Formula  Space group  System  Theory  Remark  Highest phonon wavenumber at q = 0 (without LO–TO splitting) [cm-1]
PbCd3Se2Te2  Amm2  -  PET-MAD-S 1.6 (machine-learned potential)  without LO-TO splitting  187
2H-BaNiO3  -  uniaxial strain ε = -3% along [0001]  LDA  without LO-TO splitting  704